DFT results

formula; system; method; remark; free-surface segregation energy, ΔE_seg^FS, relative to substitutional solute in bulk Al, for the lowest-energy site on either fracture surface (negative = segregation favored) [eV]
lead at the Σ9 (221)[1-10] symmetric tilt grain boundary in fcc aluminum; one solute atom per 0.96 nm²; r2SCAN; not checked against measurements; -2.33